transition-state theory on rev-vdW-DF2//r2SCAN+rVV10 gives the reaction MoO2Cl2 → MoOCl2* + O* on bare cubic TaN(100), distorted (1.54 nm² cell, gas at 10 Pa) (remark: this method missed its lab check on sticking probabilities; a higher saddle may lie on the way; its electronic state is in doubt; other bonds change too; the ideal slab's distortion is peculiar to this cell; the saddle may be that of another motion; with estimated vibrations) a log10 of the surface reaction rate constant relative to the adsorbed state, k in s⁻¹, T = 250 °C of 0.8. a collision-limit estimate on r2SCAN-D4//PBE0-D3(BJ) gives the gas-phase reaction TiCl3(OMe) → TiCl3 + OMe (remark: not checked against measurements) a log10 k∞ (s⁻¹), upper bound, 200 °C of -25.6, a log10 k∞ (s⁻¹), upper bound, 300 °C of -17.8 and a log10 k∞ (s⁻¹), upper bound, 400 °C of -12.4. r2SCAN+rVV10 predicts that a C atom (bonded to 3 H and Si; C-Si 1.88 Å) of intact adsorbed SiMe2(NMe2)2 on amorphous Al2O3 with 7.2 OH per nm² (coverage 0.90 per nm²) (remark: one small patch, and a learned potential made the glass; the surface is metastable, as it has a lower form) has a C-H bond distance of 1.09 Å and a z coordinate relative to the highest non-hydrogen atom of the slab without adsorbate of 2.8 Å. rev-vdW-DF2 predicts that trilayer MoS2–WS2–WS2 stacked AbA–CaC–AbA from the bottom up (stacking listed bottom to top, anions in uppercase, layers strained to a common in-plane lattice constant) (remark: not checked against measurements) has an a of 3.168 Å, an interlayer binding energy per van der Waals gap of 22.47 meV/Å^2, an out-of-plane potential difference (top minus bottom, in vacuum) of 37.5 mV and a 2D polarization Pz (+z upward, normal to the layers) of 0.332 pC/m. rev-vdW-DF2 predicts that free-standing 2H-WS2 monolayer with F at the S site (remark: such values missed their lab check) has a transition level ε(0/+) measured from the VBM of 0.91 eV, a transition level ε(0/+) measured down from the CBM of 0.96 eV, a CTL (+1/0) w.r.t. vacuum of -5.02 eV, a transition level ε(-/0) measured from the VBM of 1.74 eV, a transition level ε(-/0) measured down from the CBM of 0.12 eV and a CTL (0/-1) w.r.t. vacuum of -4.18 eV. rev-vdW-DF2 predicts that the reaction AlCl3F(a) → AlCl2F(a) + Cl(a) on Al-terminated γ-TiAl(110) (remark: this method missed its lab check) has a barrier height from the adsorbed reactant to the transition state of 0.01 eV. r2SCAN+rVV10 predicts that one Ga atom on free-standing graphene with a 555-777 divacancy (remark: this method missed its lab check) has a binding strength at the deepest site, measured from the isolated atom (positive if bound) of 2.44 eV, a transition-state energy for penetration relative to the free atom of 2.78 eV, an energy relative to bulk Ga at its deepest site of 0.59 eV, a transition-state energy for passing through the sheet, relative to bulk Ga of 5.81 eV, a ΔE at the most stable site, relative to an adatom on the defect-free sheet of -1.45 eV and a ΔETS for passing through the sheet (ref. adatom on pristine sheet) of 3.76 eV. PBEsol predicts that interstitial F at the (110) twin boundary in MnP-type NiSi (1.47 solute atoms per nm²) (remark: not checked against measurements) has a segregation energy at the most favorable site relative to the corresponding bulk NiSi site, negative if segregating of -0.92 eV.